Computed values

film of tetragonal Zr3Ge(100) on cubic Cu3Au(110)
functional: r2SCAN+rVV10
work of separation: 3.37 J/m²
shortest distance across: 2.53 Å
contact potential: -1.09 eV

cubic vanadium nitride (100)/cubic indium phosphide (110) interface, coincidence cell 2
functional: r2SCAN+rVV10 with HSE06 band edges
remark: this method failed a lab check: a barrier's change between two metals on one substrate
electron barrier: 0.490 eV
hole barrier: 0.892 eV

cubic sodium oxide (111) on a tetragonal thallium indium diselenide (110) substrate
functional: r2SCAN+rVV10 with HSE06 band edges
valence offset (film less substrate): -0.999 eV
conduction offset (film less substrate): 1.64 eV

film of cubic ruthenium aluminide (100) on rhombohedral gallium borate (10-11)
functional: r2SCAN+rVV10
remark: this method failed a lab check: work of separation
work of separation: 1.73 J/m²

rhombohedral chromia(01-12) on a tetragonal copper indium diselenide (101) substrate
functional: r2SCAN+rVV10 with HSE06 band edges
valence offset (film less substrate): -1.67 eV
conduction offset (film less substrate): 2.14 eV

Cu(001) on Mo2C(101) (ζ-Fe2N structure)
functional: r2SCAN+rVV10
work of separation: 3.28 J/m²
work of adhesion (at most twice the metal's surface energy): 3.28 J/m²
contact angle: 51.3 degrees
spacing: 1.54 Å
observed: Cu on Mo2C: work of adhesion 2.5 J/m² (1373 K, liquid metal, nonreactive, contact angle)

Y3CrC3 in No. 63
functional: DFT (r2SCAN)
volume: 16 Å³/atom

Zn0.4375Cd0.5625Se/Cd0.6875Mg0.3125S0.875Se0.125 on Zn0.5Cd0.5Se(001)
functional: HSE06 + spin-orbit coupling
electron barrier from the first layer into the second: 0.189 eV
hole barrier from the first layer into the second: 0.647 eV
computed first layer's gap: 1.68 eV
computed second layer's gap: 2.52 eV

ruthenium aluminide/gallium arsenide (110) interface
functional: r2SCAN with HSE06 band edges
remark: this method failed a lab check: a barrier's change between two contacts on one III–V crystal; this method failed a lab check: a barrier's change between two nitrides or other such compounds on Si or Ge
electron barrier: 0.913 eV
hole barrier: 0.312 eV

platinum(001)/zinc metatitanate (0001)
functional: r2SCAN+rVV10
spacing: 1.92 Å

titanium/aluminum antimonide (001) interface
functional: r2SCAN with HSE06 band edges
remark: this method failed a lab check: a barrier's change between two contacts on one III–V crystal; this method failed a lab check: a barrier's change between two nitrides or other such compounds on Si or Ge
electron barrier: 0.885 eV
hole barrier: 0.686 eV
observed: Ti on AlSb: Schottky barrier for holes 0.53 eV (p-type)

film of tetragonal copper aluminum ditelluride (001) on tetragonal Sr4P2O(110)
functional: r2SCAN+rVV10
work of separation: 0.526 J/m²
shortest distance across: 2.78 Å
interface dipole: 2.64 eV

Zn0.4375Mg0.5625S/Zn0.625Cd0.375Se, coherently strained to (110)-oriented Zn0.875Mg0.125Se
functional: HSE06 + spin-orbit coupling
electron barrier from the first layer into the second: -0.576 eV
hole barrier from the first layer into the second: -1.16 eV
computed first layer's gap: 3.57 eV
computed second layer's gap: 1.83 eV

BaSr7Ti8O24 in No. 221
functional: DFT (r2SCAN)
shear modulus: 120 GPa
Young's modulus: 298 GPa

C2/c Y2SiO5(10-1) on Pnma CaH2(001)
functional: r2SCAN+rVV10
work of separation: 1.43 J/m²
shortest distance across: 2.19 Å
interface dipole: 0.505 eV

Ag in Cu at 550 K
functional: DFT (r2SCAN)
free energy of segregation to grain boundaries: -0.374 eV
segregation energy at the deepest site: -0.613 eV
volume added per dissolved atom: 6.21 Å³

AlSiCN in No. 156
functional: GW (G0W0@r2SCAN)
computed band gap: 1.9 eV

silver(111)/K-terminated potassium magnesium fluoride (001)
functional: r2SCAN+rVV10
spacing: 3.22 Å

film of cubic sodium bromide (100) on cubic lead selenide (100)
functional: r2SCAN+rVV10
work of separation: 0.505 J/m²
shortest distance across: 3.03 Å
interface dipole: -0.449 eV

Sb3Pt electrode on amorphous alumina
functional: DFT (r2SCAN)
remark: a learned potential made the glass
work function of the parted electrode: 4.48 eV
unrelaxed work of separation: 0.207 J/m²

film of cubic iron(100) on cubic iron rhodium (100), coincidence cell 4
functional: r2SCAN+rVV10
work of separation: 5.79 J/m²
shortest distance across: 2.51 Å
contact potential: 0.155 eV

film of rhombohedral indium borate (10-11) on tetragonal magnesium tantalate (101)
functional: r2SCAN+rVV10
work of separation: 1.67 J/m²
shortest distance across: 1.96 Å
interface dipole: -0.400 eV

MgGa2GeO6 in No. 14
functional: DFT (r2SCAN)
volume: 11 Å³/atom

β-Ga2O3/β-Al0.25Ga1.75O3, coherently strained to (010)-oriented β-Al0.75Ga1.25O3
functional: a dielectric-dependent hybrid + spin-orbit coupling
electron barrier from the first layer into the second: 0.245 eV
computed first layer's gap: 5.20 eV
computed second layer's gap: 5.42 eV

Pm-3m MgAg(100) on P43212 ZnP2(001)
functional: r2SCAN+rVV10
shortest distance across: 2.48 Å
interface dipole: -0.0303 eV

Al0.75Ga0.25As0.9375P0.0625/AlAs on GaAs(001)
functional: HSE06 + spin-orbit coupling
electron barrier from the first layer into the second: -0.117 eV
hole barrier from the first layer into the second: 0.119 eV
computed first layer's gap: 1.97 eV
computed second layer's gap: 1.97 eV

film of cubic palladium(100) on tetragonal Ba2HfS4(001)
functional: r2SCAN+rVV10
remark: this method failed a lab check: work of separation
work of separation: 1.61 J/m²

zirconium nitride/gallium arsenide (110) interface
functional: DFT (r2SCAN)
interface energy: 1.46 J/m²

cubic titanium nitride (100)/orthorhombic TcP3(100) interface
functional: r2SCAN+rVV10 with HSE06 band edges
remark: this method failed a lab check: a barrier's change between two metals on one substrate
electron barrier: 0.181 eV
hole barrier: 0.769 eV

R-3m NaInSe2(01-12) on I-4 Cu2ZnSnS4(001)
functional: r2SCAN+rVV10 with HSE06 band edges
valence offset (film less substrate): -1.29 eV
conduction offset (film less substrate): -0.842 eV

monolayer MoTe2 on Rh(100)
functional: r2SCAN+rVV10 with HSE06 band edges
remark: this method failed a lab check: a barrier's change between two contacts, against spectra
electron barrier: 0.804 eV
hole barrier: 0.572 eV

Al0.9375Ga0.0625As0.8125P0.1875/gallium arsenide, coherently strained to (001)-oriented GaAs
functional: HSE06 + spin-orbit coupling
electron barrier from the first layer into the second: -0.0315 eV
hole barrier from the first layer into the second: -0.621 eV
computed first layer's gap: 1.96 eV
computed second layer's gap: 1.30 eV